amorphous phase of InGaZnO4 (270 K/ps quench), O atom (bonded to 2 Ga and 1 Zn; 3.68 Å from the defect) at an O vacancy (charge 0; the missing O was bonded to 1 In and 2 Zn; nearest metals Zn at 1.4 Å, In at 1.7 Å, Zn at 1.8 Å, In at 3.2 Å and Zn at 3.5 Å)
functional: r2SCAN meta-GGA
remark: such values missed their lab check; a learned potential made the glass; the structure isn't a minimum in HSE06
¹⁷O C_Q: 4.79 MHz
ηQ: 0.54